Simulation summary

When an In atom (neighbours O at 2.10, 2.11, 2.12, 2.14, 2.15 and 2.51 Å; nearest metal Zn at 3.09 Å; 3.1 Å from the defect) at interstitial H (charge +1; as a hydroxyl; nearest metals In at 2.5 Å, In at 2.7 Å, Ga at 2.7 Å, Ga at 2.9 Å and In at 3.1 Å) in amorphous InGaZnO4 is calculated with r²SCAN ΔSCF (remark: not checked against measurements; a learned potential made the glass; without the cell's charged background, about 0.2 eV higher per unit of positive charge), the In 3d binding energy relative to the average for indium in the defect-free film is 0.04 eV.
When Cl atom elimination from RuCl(NH2) upon gas-phase electron capture to leave the Ru(NH2)⁻ anion is calculated with CCSD(T)//ωB97X-D3(BJ) (remark: not checked against measurements; a ground state's spin is unsure), the thermochemical threshold E$_{th}$(0 K) is 3.27 eV.
We ran r²SCAN+rVV10//rev-vdW-DF2 on SiCl$_{4}$* dissociation to SiCl$_{3}$* and Cl* on C54-phase TiSi$_{2}$(131) with mixed Si/Ti termination (indexed with a < b < c) (remark: not checked against measurements) and found that its ΔE$_{rxn}$ (species adsorbed separately) is -2.41 eV.
We ran r²SCAN+rVV10 on a freestanding (101)-oriented HfO$_{2}$ thin film 8 cation layers thick, cut from the ferroelectric orthorhombic Pca2_1 phase (polar axis: c, biaxial strain: +3%, adsorbates: none) (remark: this method missed its lab check; it may have no barrier to the lower form; only metastable) and found that its (d_1,2 − d$_{bulk}$)/d$_{bulk}$ for cation planes numbered from the +P face is -30.4 %, its (d_2,3 − d$_{bulk}$)/d$_{bulk}$ for cation planes numbered from the +P face is 16.8 %, its (d_3,4 − d$_{bulk}$)/d$_{bulk}$ for cation planes numbered from the +P face is -8.2 %, its (d_4,5 − d$_{bulk}$)/d$_{bulk}$ for cation planes numbered from the +P face is 1.4 %, its (d_5,6 − d$_{bulk}$)/d$_{bulk}$ for cation planes numbered from the +P face is 1.2 % and its (d_6,7 − d$_{bulk}$)/d$_{bulk}$ for cation planes numbered from the +P face is -1.7 %.
We ran LAK on r²SCAN+rVV10 geometries on substitutionally doped 2H-WSe$_{2}$ (P63/mmc, Nb on W, site fraction 12.5%, N_Nb = 2.0×10²¹ cm⁻³) (bulk layered structure, periodically repeated neutral impurities, r2SCAN+rVV10 lattice of the pure host, spin-orbit coupling not included) (remark: the same calculation in HSE06 missed its lab check) and found that its optical mass m$_{opt}$ of the pristine host in the rigid-band approximation (RBA) at equivalent hole doping is 0.881 m_0 and its unscreened intraband plasma energy ħω_p of the dopant-free host with the Fermi level rigidly shifted to the same hole density is 1.78 eV.
When Mo substituting for Ru at the Σ3 (112)[1-10] symmetric tilt grain boundary in CsCl-type RuAl (4.59 solute atoms per nm²) is calculated with PBEsol + Landauer transport (remark: the same calculation in r2SCAN missed its lab check on pure metals' clean boundaries; the solute changed the boundary's structure; may not be converged), the excess specific resistance relative to the clean boundary is 0.704 fΩ m², the resistance-area product is 1.33 fΩ m², the mean probability of electron backscattering at the interface is 64.5 % and the Landauer–Büttiker conductance per unit area is 0.4862 ×10¹⁵ S/m².
When an O atom (neighbours Zn at 1.97 Å (which has 4 O), Zn at 2.02 Å (4 O), In at 2.08 Å (5 O), Zn at 2.10 Å (5 O); 2.47 Å from the defect) at an O vacancy (charge +2; the missing O was bonded to 2 In and 2 Zn; nearest metals Zn at 2.1 Å, In at 2.4 Å, In at 2.5 Å, Zn at 2.5 Å and In at 3.2 Å) in amorphous In-Ga-Zn oxide (In:Ga:Zn = 3:1:2) (1 eV broadening, energy scale calibrated to ZnO's measured peak) is calculated with LAK with a full core hole on r²SCAN geometries (remark: not checked against measurements; a learned potential made the glass), the maximum cross-section σ$_{max}$ of the 1st of 3 O K-edge absorption peaks is 0.88 Mb, the O K-edge absorption cross section at the 2nd of 3 peaks is 0.63 Mb and the O K-edge absorption cross section at the 3rd of 3 peaks is 0.52 Mb.
We ran transition-state theory on r²SCAN+rVV10 on the reaction [C6H6N]* + Ru(cymene)(chd) → [C6H6N]Ru(cymene)* + chd (Ru(cymene)(chd) = (1,3-cyclohexadiene)(p-cymene)ruthenium) at a full inhibitor layer of aniline (bound by aniline → C6H6N* + ½ H2; 1.9 per nm²), less one molecule per cell, on bare Ru(0001) slab (surface cell area 1.57 nm², p = 10 Pa) (remark: not checked against measurements; crowded by its periodic images; from a constrained structure, not a true saddle; the separated products may be too high; with estimated vibrations) and found that its log10(r$_{net}$ / s⁻¹) per site at 150 °C, competing reactions neglected is -10.7, its log10(r$_{net}$ / s⁻¹) per site at 250 °C, competing reactions neglected is -6.1 and its log10(r$_{net}$ / s⁻¹) per site at 350 °C, competing reactions neglected is -3.1.
We ran transition-state theory on optB88-vdW//r²SCAN+rVV10 on the reaction [C4H9S]* + SiH3(NiPr2) → NiPr2* + [C4H9S]SiH3 (SiH3(NiPr2) = (diisopropylamino)silane) at a full inhibitor layer of butanethiol (bound by BuSH → C4H9S* + ½ H2; 6.1 per nm²) on bare Cu(111) slab (surface cell area 1.48 nm², p = 10 Pa) (remark: not checked against measurements; a surface atom is drawn up, over an unknown barrier; an inhibitor lifts off the surface, over an unknown barrier; from a constrained structure, not a true saddle; with estimated vibrations) and found that its common logarithm of the forward reaction rate coefficient (per second, from the adsorbed state) at 250 °C is -18.2.
We ran a mean-field microkinetic model on r²SCAN+rVV10//rev-vdW-DF2 (worse than guessing on published processes) on thermal ALD of Ir on Ir(111) from IrCl3, then CH3OH (doses: 10 Pa for 2 s then 100 Pa for 10 s, with 5 s purges) (remark: this model missed its lab check; unlimited, CVD-like growth from an endless supply of gas) and found that its net Ir atom uptake per ALD cycle at 300 °C is 1.9 atoms/nm².
When the reaction Si-Si + H2O → Si-OH + H-Si of one molecule with one Si-Si bond in amorphous Si$_{44}$O$_{66}$ (SiOₓ, x = 1.5) (for one 2.31 Å bond taken as typical, between an attacked Si with 1 O and 3 Si nearest neighbours and a leaving Si with 3 O and 1 Si at 105°, 111° and 116° to the bond) is calculated with r²SCAN+rVV10 (remark: the glass is a bond-switching model), the zero-point energy correction to the pre-reaction complex energy (relative to the free gas and the empty glass) is 0.08 eV and the ZPE correction to the reaction energy (from the gas-phase molecule and pristine glass) is 0.08 eV.
When the reaction HMe-amd* → Me-amd* + H* on Al/Co-terminated CoAl(110) (HMe-amd: N,N'-dimethylacetamidine, Me-amd: N,N'-dimethylacetamidinate) is calculated with RPBE//rev-vdW-DF2, the E$_{a}$ from the adsorbed reactant is 0.51 eV and the saddle-point energy with respect to the gaseous reactant is 0.29 eV.
We ran r2SCAN on hexagonal ZnO (P63mc) with H substituting for 2.78% of the O atoms (1.2×10²¹ cm⁻³) (ordered neutral dopants, r2SCAN lattice parameters of the pristine host, site symmetry 3m) (remark: not checked against measurements; another form is close in energy, and other methods may prefer it) and found that its average first-shell distance around hydrogen is 2.021 Å, its d$_{min}$(H–NN) is 2.013 Å, its d$_{max}$(H–NN) is 2.024 Å, its magnitude of the H off-centring from the lattice site is 0.01 Å, its avg. NN bond length of the replaced host atom (undoped) is 1.973 Å and its mean lattice strain Δa/a on cell relaxation is 0.085 %.
We ran r²SCAN with HSE06 band edges on a Cl$_{\mathrm{O}}$ center in SnZn$_{2}$O$_{4}$ (space group P4$_{1}$22, no. 91) (Wyckoff site 8d, coordinated by 3 Zn and 1 Sn at an average distance of 2.04 Å, chemical potentials fixed at their pure-element values) (remark: not converged with the cell's size; not checked against measurements) and found that its formation energy (E$_{F}$ = E$_{g}$/2) is 0.96 eV and its preferred defect charge q with the electron chemical potential at mid-gap is 1 e.
When the decomposition of adsorbed CHC to adsorbed C2 and adsorbed H on silicon-terminated TiSi(210) (indexed with b < c < a) is calculated with optB88-vdW//rev-vdW-DF2 (remark: the same calculation in rev-vdW-DF2 missed its lab check), the E$_{a}$ from the adsorbed reactant is 1.19 eV.
When the reaction GaMe3 → GaMe2* + Me* (GaMe3 = trimethylgallium) at a full inhibitor layer of butanethiol (bound by BuSH → C4H9S* + ½ H2; 5.9 per nm²), less one molecule per cell, on bare Mo(110) slab (surface cell area 1.54 nm², p = 10 Pa) is calculated with transition-state theory on optB88-vdW//r²SCAN+rVV10 (remark: not checked against measurements; from a constrained structure, not a true saddle; the top may be a constrained point on the way into the layer; with estimated vibrations), the Arrhenius activation energy of the reaction from the adsorbed state at 250 °C is 0.80 eV, the common logarithm of the forward reaction rate coefficient (per second, from the adsorbed state) at 250 °C is 4.3, the log10 of the reverse rate constant in s⁻¹ at 250 °C is 4.4 and the log10 of the site-normalized forward reaction rate in s⁻¹ at 250 °C, treating the reaction as irreversible is -3.2.
When V_N near the interfaces of Si$_{3}$N$_{4}$ on polar-terminated Al$_{0.25}$Ga$_{0.75}$N (d = 3.3 Å from interface 2 into Al$_{0.25}$Ga$_{0.75}$N, (000$\bar{1}$) N-face of Al$_{0.25}$Ga$_{0.75}$N abutting Si$_{3}$N$_{4}$, NN: 1 Al + 3 Ga) is calculated with r2SCAN (remark: one site in one model; shallow levels aren't counted), the stable charge state at the VBM of Al$_{0.25}$Ga$_{0.75}$N is 3 e and the thermodynamically stable charge state at E$_{F}$ = E$_{CBM}$ in Al$_{0.25}$Ga$_{0.75}$N is -1 e.
When ZrO$_{2}$ in the polar orthorhombic Pca2_1 structure with La replacing 3.12% and Gd replacing 3.12% of the cations, charge-balanced by vacancies on 1.56% of the O sites (zero external stress, single Zr$_{30}$LaGdO$_{63}$ SQS cell, concerted ferroelectric switching by O migration across the cation layers via Pbcm) is calculated with LDA (remark: the same calculation in r2SCAN+rVV10 missed its lab check; real films switch at far lower fields), the intrinsic coercive field from the maximum slope of the switching path, forward is 14.8 MV/cm and the intrinsic switching field from the maximum slope of the energy path, backward is 15.3 MV/cm.
When antisite disorder in PtSi (space group Pnma, no. 62) (long-range order parameter S = 0.50, with 1 fully ordered and 0 fully disordered) is calculated with PBEsol (remark: the perfect host distorts too; the lattice partly rebuilt itself on relaxing; a cell changed shape, which a film might not allow; not fully relaxed), the volumetric mass density is 11.9 g cm⁻³ and the ΔV/V$_{0}$ vs. the defect-free crystal with equal site count (uncertainty ≥ 0.5 percentage points) is 4.1 %.
We ran PBE0-D3(BJ) on the gas-phase reaction Zr(iBu)4 → ZrH(iBu)3 + Me2C=CH2 and found that its magnitude of the imaginary vibrational frequency at the first-order saddle point is 79 cm^-1, its interatomic distance between carbon and hydrogen in the transition state, for the bond that breaks is 2.103 Å, its interatomic distance between zirconium and carbon in the transition state, for the bond that breaks is 2.537 Å and its internuclear distance of the partially formed Zr-H bond in the activated complex is 1.865 Å.
We ran ωB97X-D3(BJ) on the transition state of the gas-phase reaction HN(CH3)2 + SiCl(OSiH3)3 → HCl + Si(OSiH3)3(N(CH3)2) (singlet path, step 2 of 2; second reactant: a molecular model of a chloride; surface modeled: silica) and found that its imaginary-mode wavenumber (magnitude) is 169 cm^-1 and its Hirshfeld group charge Q of the atoms originating from the first reactant is 0.19 e.
When the aqueous-phase hydrolysis of the Si-O linkage by H$_{3}$O⁺ in the SiF$_{3}$-OSi(OH)F$_{2}$ cluster representing SiO$_{2}$ (plus 3 explicit H2O, etchant conc. 1 M, proceeding associatively on a path other than the lowest found) is calculated with r²SCAN-D4/SMD//B3LYP-D4 (remark: this method missed its lab check; probably too high, as the hydronium must stay beside the bond), the largest free energy barrier at 25 °C measured from the reactants or any preceding minimum is 64.4 kJ/mol.
When the gas-phase dissociative electron attachment e⁻ + RhH3 → RhH2 + H⁻ is calculated with B2GP-PLYP-D3(BJ)//ωB97X-D3(BJ) (remark: not checked against measurements), the thermochemical threshold E$_{th}$(0 K) is 2.36 eV.
We ran HSE06 on r²SCAN geometries on a Zn atom (bonded to 6 O; 3.32 Å from the defect) at interstitial H (charge -1; as H on metal; nearest metals Zn at 1.6 Å, Ga at 2.6 Å, Ga at 2.7 Å, Ga at 3.1 Å and Ga at 3.1 Å) in amorphous phase of In-Ga-Zn-O with 2:3:1 cation stoichiometry (remark: such values missed their lab check; a learned potential made the glass; usually not the lowest form at this charge) and found that its C_Q (e²qQ/h) of ⁶⁷Zn is 23.1 MHz.